Calculated properties

An ultrathin sheet of InSe was studied in DFT (LDA), where its wavenumber of the lowest-lying optical phonon at the Brillouin zone centre (negative if imaginary) equals 37.46 1/cm. Within PET-OMat-S (machine-learned potential), AgCu2Sn4 (R-3m) is found to have a wavenumber of the lowest-lying optical phonon at the Brillouin zone centre (negative if imaginary) of 47.80 1/cm. Zr5Au3 (P4/mmm) was studied in DFT-PBEsol, where its wavenumber of the lowest-lying optical phonon at the Brillouin zone centre (negative if imaginary) equals 49.03 1/cm. C18H10Cl2O2S2 (P-1) was studied in rVV10, where its wavenumber of the lowest-lying optical phonon at the Brillouin zone centre (negative if imaginary) equals 58.14 1/cm.